Calculated properties

At the r²SCAN level, ZrRu on AlN(000-1) shows an interfacial energy γ of 2.46 J m-2.

According to r2SCAN+rVV10 with HSE06 band edges, the orthorhombic BiInO3(110)/cubic CaSe(100) heterojunction has a ΔEv (film relative to the substrate) of -1.19 eV.

According to a dielectric-dependent hybrid + SOC, BaTiO3/PbSnO3 on PbSnO3(001) has a ΔEv (first layer relative to the second layer) of -0.266 eV, a computed energy gap of the first layer of 3.064 eV and a computed energy gap of the second layer of 3.003 eV.

At the r2SCAN+rVV10 level, tetragonal ZnCN2(110)/tetragonal AlInAs2(100) [zincblende (110)] shows a work of separation (WoS) of 0.91 J m-2, a minimum distance across the interface d_min of 1.95 Å and an interfacial dipole of 0.16 eV.

At the r²SCAN level, TaAl3 on InP(001) shows an interfacial energy γ of 0.99 J m-2.

At the r2SCAN+rVV10 with HSE06 band edges level, F-43m InAs(110) on Pm-3m UO3(110) shows a ΔEv (film relative to the substrate) of 1.78 eV and a ΔEc (film relative to the substrate) of -0.27 eV.

At the r²SCAN level, Mo3Ge on GaAs(001) shows an interfacial energy γ of 1.14 J m-2.

According to r2SCAN+rVV10, trigonal CaMg2As2(10-11)/B3 BeTe(110) has a work of separation (WoS) of 0.28 J m-2, a minimum distance across the interface d_min of 2.32 Å and an interfacial dipole of -0.41 eV.

According to r²SCAN, Au3Al/ZrO2 (remark: a learned potential made the glass) has a workfunction of the detached gate metal of 4.512 eV and an unrelaxed work of separation of 1.594 J m-2.

At the r2SCAN+rVV10 level, L12 ScRh3(100)/tetragonal MgSiAs2(001) shows a minimum distance across the interface d_min of 2.27 Å and an interfacial dipole of 0.11 eV.

According to r2SCAN+rVV10, orthorhombic Cu2SnTe3(010)/cubic Mg3P2(110) (remark: this method failed a lab check: work of separation) has a work of separation (WoS) of 1.14 J m-2.

At the r2SCAN+rVV10 level, rock-salt NiO(100)/tetragonal InGaP2(001) [zincblende (100)] shows a work of separation (WoS) of 1.12 J m-2, a minimum distance across the interface d_min of 1.94 Å and an interfacial dipole of -0.65 eV.

According to r2SCAN+rVV10 with HSE06 band edges, the tetragonal InGaSb2(100) [zincblende (110)]/TiO2(110) [P4_2/mnm] heterojunction has a ΔEv (film relative to the substrate) of 3.16 eV and a ΔEc (film relative to the substrate) of -0.10 eV.

At the r²SCAN level, Re3Ti/ZrO2 (remark: a learned potential made the glass; this method failed a lab check: effective work function on HfO₂) shows a Φm,eff of 4.030 eV.

At the r2SCAN+rVV10 level, rhombohedral YOF(0001)/face-centered cubic Pt(100) (remark: this method missed its lab check) shows a film's through-thickness static dielectric constant κ of 11.3.

According to r2SCAN+rVV10 with HSE06 band edges, hexagonal close-packed Os(10-11)/rhombohedral KBrO3(11-20) (remark: this method failed a lab check: a barrier's change between two metals on one substrate) has an electron barrier height of 2.12 eV and a hole barrier height of 2.66 eV.

At the r2SCAN+rVV10 with HSE06 band edges level, the tetragonal CdZnTe2(100) [zincblende (110)]/tetragonal BaSrTi2O6(100) [perovskite (110)] heterojunction shows a ΔEv (film relative to the substrate) of 2.70 eV and a ΔEc (film relative to the substrate) of 0.92 eV.

At the r²SCAN level, IrSi on AlSb(110) shows an interfacial energy γ of 0.78 J m-2.

At the r2SCAN+rVV10 with HSE06 band edges level, ZrSe2/MoTe2 bilayer shows a ΔEc (top layer relative to the bottom layer) of -1.060 eV.

According to r2SCAN with HSE06 band edges, NiB on GaP(110) (remark: this method failed its lab check) has an electron barrier height of 1.27 eV and a hole barrier height of 0.97 eV.

According to r2SCAN+rVV10 with HSE06 band edges, P63/mmc AgCoO2(10-12) on Fm-3m MgSe(100) has a ΔEv (film relative to the substrate) of -1.04 eV and a ΔEc (film relative to the substrate) of -0.78 eV.

At the a dielectric-dependent hybrid + SOC level, La0.5Bi0.5Sc0.25Lu0.75O3/SrZr0.75Sn0.25O3 on SrZr0.75Sn0.25O3(001) (remark: this method failed a lab check: barrier for electrons) shows a ΔEc (second layer relative to the first layer) of 1.110 eV.

According to r²SCAN, α-FeSi2 on GaAs(001) has an interfacial energy γ of 2.04 J m-2.

At the r2SCAN with HSE06 band edges level, ErSb on β-Ga2O3(001) (remark: this method failed its lab check; 4f levels left out) shows an electron barrier height of -0.01 eV and a hole barrier height of 4.20 eV.

At the r²SCAN level, Te_Si substitutional defect at the Si(001)-SiO2 interface, graded-interface model (areal density 1.69 × 10¹⁴ cm⁻²) (remark: another sort of site lies lower; energies inside the oxide are probably several eV too high; a lone dopant may differ; an idealized interface; this method failed its lab check) shows a ΔE (substituting for Si in bulk SiO2, relative to the main interface site) of 6.26 eV and a ΔE (substituting for O in bulk SiO2, relative to the main interface site) of -0.23 eV.

At the HSE06 level, B in place of Si at the interface of SiO2 on 4H-SiC(0001) (1.74×10¹⁴ per cm²) (remark: an idealized interface; this method failed its lab check) shows a dopant segregation energy, 4H-SiC bulk to interface of -0.53 eV and a dopant-induced potential step at the SiO2/SiC interface (positive when SiO2 bands rise relative to SiC) of -0.14 eV.

According to r2SCAN+rVV10, I4/mmm TiH2(101) on I4/mmm Ca4Bi2O(001) has a minimum distance across the interface d_min of 2.29 Å and an interfacial dipole of 1.02 eV.

According to r2SCAN+rVV10 with HSE06 band edges, the high-temperature BaSiO3(001)/cubic CsPbCl3(100) heterojunction has a ΔEv (film relative to the substrate) of -2.26 eV.

According to r2SCAN+rVV10, Sc(0001) bonded to KBr(110) (rock salt type) has an interfacial spacing d of 2.45 Å.

According to r2SCAN with HSE06 band edges, crystalline Ru on amorphous HfO2 (remark: a learned potential made the glass; doubtful) has a hole barrier height of 3.415 eV.

According to r2SCAN+rVV10 with HSE06 band edges, the cubic BAs(111)B/monoclinic PbTi3O7(001) heterojunction has a ΔEv (film relative to the substrate) of 2.65 eV and a ΔEc (film relative to the substrate) of 1.12 eV.

At the r2SCAN+rVV10 level, Cr(110) on YPO4(100) (zircon structure) shows an interfacial spacing d of 1.78 Å.